| compound | space group | case | method | result |
|---|---|---|---|---|
| Co₅Al | P6̄2m | - | TM | density of states within about 0.2 eV of the Fermi level 1.117 states/eV per atom; spin polarisation near the Fermi level -62.04 %; largest spin moment on one atom 1.522 μB |
| Hf₄MoGe₃ (101) | I4/mcm | 7.0 Å film | HSE06 | density of states within about 0.2 eV of the Fermi level 0.451 states/eV per atom |
| Ru3Rh2CoAl6 | Immm | (001) surface, 6.3 Å film | N12 | density of states within about 0.2 eV of the Fermi level 0.641 states/eV per atom |
| BaAu3Ge | - | (100) film, about 12 Å thick (on the ordered crystal's own axes), with Cu for the outermost Au | PBEsol | density of states within about 0.2 eV of the Fermi level 0.428 states/eV per atom |
| Ba₄LaO₅ (100) | I4 | 8.5 Å film | WC | density of states within about 0.2 eV of the Fermi level 0.281 states/eV per atom |
| RuSn₂ (100) | I4/mcm | 6.4 Å film | PBEsol | density of states within about 0.2 eV of the Fermi level 0.443 states/eV per atom |
| orthorhombic CoSe2 | Pnnm | (010) surface, 11.4 Å film | r2SCAN | density of states within about 0.2 eV of the Fermi level 0.384 states/eV per atom |
| LaYAgZn (110) | P4mm | 10.2 Å film | r2SCAN+SOC | density of states within about 0.2 eV of the Fermi level 0.911 states/eV per atom |
| B20 PdGa (001) | - | 9.8 Å film | N12 | density of states within about 0.2 eV of the Fermi level 0.309 states/eV per atom |
| MgRuO₄ (001) | P2/c | 5.0 Å film | optB86b-vdW | density of states within about 0.2 eV of the Fermi level 0.616 states/eV per atom |
| Co₂ZnSi (110) | P4/mmm | 11.4 Å film | r2SCAN+rVV10 | density of states within about 0.2 eV of the Fermi level 0.624 states/eV per atom |
| Ti₈Si (100) | I4/mmm | 17.2 Å film | r2SCAN | density of states within about 0.2 eV of the Fermi level 1.135 states/eV per atom |